DFT results

Mn3Fe2Co2 (space group Fmmm) (pressurized to 1.5 GPa) was studied in DFT (r2SCAN), where its maximum first-shell Fe–neighbour separation r_max equals 2.970 Å and its relative change in volume ΔV/V0 equals -1.071 %.

Within DFT-PBEsol, FePtNi14 (space group Amm2) (biaxially strained by -1.5% in the (100) plane) is found to have a maximum first-shell Fe–neighbour separation r_max of 2.511 Å and a lattice strain perpendicular to the (100) planes of 0.986 %.

Fe6CoNi5 (space group P2/m) (pressurized to 6 GPa) was studied in DFT-PBEsol, where its maximum first-shell Fe–neighbour separation r_max equals 2.467 Å and its relative change in volume ΔV/V0 equals -2.788 %.

Within DFT (r2SCAN), Ba3Fe2CuO8 (space group Pmmm) is found to have a maximum first-shell Fe–neighbour separation r_max of 1.992 Å.

Within DFT-PBEsol, Fe3CoMn2 (space group C2/m) (biaxially strained by -0.8% in the (001) plane) (remark: doubtful) is found to have a maximum first-shell Fe–neighbour separation r_max of 2.470 Å and a lattice strain perpendicular to the (001) planes of 0.577 %.

FeMnPtPd2Ni3 (space group Pm) (pressurized to 4.5 GPa) was studied in DFT-PBEsol, where its maximum first-shell Fe–neighbour separation r_max equals 2.699 Å and its relative change in volume ΔV/V0 equals -2.015 %.

NiFe3O6 (space group Cmmm) (uniaxially strained by -4.5% along [001]) was studied in DFT (r2SCAN), where its maximum first-shell Fe–neighbour separation r_max equals 1.920 Å and its mean transverse normal strain equals 1.248 %.

Fe5Co6In (space group Immm) (biaxially strained by +0.8% in the (001) plane) was studied in DFT-PBEsol, where its maximum first-shell Fe–neighbour separation r_max equals 2.899 Å and its lattice strain perpendicular to the (001) planes equals -0.601 %.

WFeB2 (space group Pnma) (uniaxially strained by +2% along [001]) was studied in DFT (r2SCAN), where its maximum first-shell Fe–neighbour separation r_max equals 2.086 Å and its mean transverse normal strain equals -0.528 %.

C20H16Br4FeS8Se8 (space group P-1) was studied in r²SCAN+D3(BJ), where its maximum first-shell Fe–neighbour separation r_max equals 2.378 Å.

FeSbSe (space group P21/c) (biaxially strained by -2.4% in the (001) plane) was studied in DFT (r2SCAN), where its maximum first-shell Fe–neighbour separation r_max equals 2.807 Å and its lattice strain perpendicular to the (001) planes equals 1.031 %.

Within DFT-PBEsol, Fe3CoPtNi7 (space group Pmmm) (biaxially strained by -1% in the (001) plane) is found to have a maximum first-shell Fe–neighbour separation r_max of 2.571 Å and a lattice strain perpendicular to the (001) planes of 1.146 %.

Within DFT (r2SCAN), Hf5Fe (space group C2/m) (uniaxially strained by +1% along [001]) is found to have a maximum first-shell Fe–neighbour separation r_max of 2.551 Å.

Sr2FeNbO6 (space group C2/m) (uniaxially strained by +2.4% along [010]) was studied in hybrid DFT (HSE06) (remark: not the ground state), where its maximum first-shell Fe–neighbour separation r_max equals 2.041 Å and its mean transverse normal strain equals -0.574 %.

FeCo4Cu3 (space group Pmmm) was studied in DFT-PBEsol, where its maximum first-shell Fe–neighbour separation r_max equals 2.500 Å.

FeS2I (space group C2/m) (biaxially strained by +4.5% in the (001) plane) was studied in DFT-PBEsol, where its maximum first-shell Fe–neighbour separation r_max equals 2.314 Å and its lattice strain perpendicular to the (001) planes equals -2.367 %.